Calculated properties

compound  symmetry  case  method  remark  result
monoclinic ZrO2  P21/c  C at the O position next to C at the O position, lowest-energy configuration for each charge state  HSE  not checked against measurements  (2+/1+) CTL above the VBM 3.54 eV; pressure coefficient of ε(+2/+1) − EV -9 meV/GPa; pressure derivative of the (+2/+1) level depth below the conduction-band minimum 6 meV/GPa
1T-HfS2  P-3m1  Ta interstitial  G₀W₀@r²SCAN + r²SCAN+rVV10 relaxation energies  a lower state may be missing; not converged with the cell's size; spin-orbit coupling matters here, and is left out; less sure for a partly filled d or f shell; an unsure finite-size correction; a charge may not be stable; not checked against measurements  (5+/4+) CTL above the VBM 0.51 eV
4H-SiC  P63mc  Pd interstitial  HSE  a lower state may be missing; less sure for a partly filled d or f shell; the host's gap may be too narrow; this method missed its lab check  (1+/0) CTL above the VBM 0.92 eV; (1+/0) CTL below the CBM 2.22 eV
low quartz (SiO2)  -  H interstitial next to a H interstitial, M_tot = 1 μ_B at q = -1, M_tot = 0 μ_B at q = -2  HISS  one charge is never the lowest (negative U); the pair isn't bound at some charges; this method missed its lab check  (1−/2−) CTL above the VBM 6.55 eV; (1−/2−) CTL below the CBM 2.42 eV
tetragonal PbTiO3  P4mm  interstitial Co  G₀W₀@r²SCAN + r²SCAN relaxation energies  a lower state may be missing; less sure for a partly filled d or f shell; the host's gap is unsure; a doubtful quasiparticle; not converged with the cell's size; not checked against measurements  (2+/1+) CTL above the VBM 1.95 eV
rhombohedral BaTiO3  R3m  B at the O position  DD-RSH-CAM  not converged with the cell's size  (4+/2−) CTL above the VBM 4.47 eV; (4+/2−) CTL below the CBM 0.83 eV
alpha-Si3N4  P31c  Ag on Si's site, on the 6c site with 4 N neighbours at a mean 1.74 Å  DD-RSH-CAM  less sure for a partly filled d or f shell  (1+/0) CTL above the VBM 0.87 eV; (1+/0) CTL below the CBM 6.39 eV; (0/1−) CTL above the VBM 1.81 eV; (0/1−) CTL below the CBM 5.44 eV; (1−/2−) CTL above the VBM 2.74 eV; (1−/2−) CTL below the CBM 4.52 eV
monoclinic HfO2  P21/c  P at the O position, O site type: 3 × Hf at mean 2.08 Å, spin polarization 0 μB at q = +7 and 1 μB at q = +6  DD-r²SCAN  it has rearranged away from the named sites; one charge is never the lowest (negative U); an unsure charge correction  (7+/6+) CTL above the VBM 3.30 eV; (7+/6+) CTL below the CBM 3.28 eV
h-BN  P63/mmc  Si at the N position  r²SCAN+rVV10 with HSE06 band edges  an unsure finite-size correction; may be too deep; the host's gap may be too narrow; this method missed its lab check  (3+/1+) CTL above the VBM 0.40 eV; (3+/1+) CTL below the CBM 5.11 eV
ferroelectric LiTaO3  R3c  Al on Ta's site  r²SCAN with HSE06 band edges + a polaron self-interaction correction  the host's gap is unsure; the carriers probably lie mostly on the host's atoms  (1−/2−) CTL above the VBM 1.59 eV; (1−/2−) CTL below the CBM 3.85 eV
InGaZnO4  P2/m  Li on Zn's site next to a vacancy of In, with its cations ordered, on the In site with 6 O neighbours at a mean 2.19 Å, net spin 2 μB at charge -2 and 1 μB at charge -3  HSE  one charge is never the lowest (negative U); the pair isn't bound at some charges  (2−/3−) CTL above the VBM 1.45 eV; (2−/3−) CTL below the CBM 1.57 eV
zinc-blende SiGe  F-43m  Y on Si's site, an ordered alloy, net spin 1 μB at charge 0 and 0 μB at charge -1  HISS  this method missed its lab check  (0/1−) CTL above the VBM 0.59 eV; (0/1−) CTL below the CBM 0.76 eV